First-principles data

Sc2Hf2Zr5 [C2/m, monoclinic]; r2SCAN; Hf quadrupolar coupling constant C_Q (absolute value) 436 MHz; highest ν_NQR(Hf) 87.6 MHz
BaUTiO6 [P2_1/c, monoclinic]; HSE06; calculated direct band gap 3.89 eV; calculated fundamental gap including spin–orbit effects 3.51 eV; calculated direct band gap with SOC 3.51 eV
Mg5P8 [C2/m, monoclinic]; r2SCAN; enthalpy of formation -0.52 eV atom⁻¹
Au2SiBi [R-3m, rhombohedral]; r2SCAN; unscreened Drude plasma energy 8.21 eV; unscreened plasma energy (minimum over polarisation directions) 7.77 eV; first (lowest) plasmon energy 10.04 eV; LSPR quality factor −ε′/ε″ (λ = 633 nm) 0.92; solar absorptance at zero transmittance 21 %; visible transmittance T_vis at a film thickness of 10 nm 14 %
Zr2ZnN [R-3m]; r2SCAN; worst-axis resistivity scaling figure of merit ρ_0 × λ 21.3 ×10⁻¹⁶ Ω m²
SrCoRuO6 [P312]; r2SCAN+U; effective mass of electrons in the (001) plane 1.6 m0; electron effective mass along the c axis 41 m0
C14H12Cl2CuN4S2 [P2_1, monoclinic]; r2SCAN+rVV10 shifted to the HSE06 gap; long-wavelength refractive index 1.90; electronic contribution to the dielectric constant 3.59; index of refraction at 589 nm 1.96; optical anisotropy Δn in the long-wavelength limit 0.072; birefringence at a wavelength of 589 nm 0.072; optical absorption edge at 1 μm⁻¹ (direct transitions only) 2.82 eV
Cs5SbO [Immm, orthorhombic]; r2SCAN+rVV10; calculated energy band gap 0.67 eV